Calculated properties

bixbyite In2O3, Zn–Zn complex (ZnIn–ZnIn), charge 0, on the In site with 6 O at 2.13 to 2.23 Å
functional: DFT-r2SCAN
Bader charge on a single In atom at 4.6 Å from the defect centre: 1.94 e
Bader charge on a single In atom at 5.2 Å from the defect centre: 1.89 e
Bader charge on a single O atom at 5.8 Å from the defect centre: -1.28 e
Bader charge on a single O atom at 6.0 Å from the defect centre: -1.28 e

alpha-SnO (P4/nmm), In on Sn's site next to In on Sn's site, charge 0, atom: In with 4 O at 2.30 to 2.32 Å, part of the defect
functional: DFT-r2SCAN
ground-state partial charge on indium from Bader analysis: 1.02 e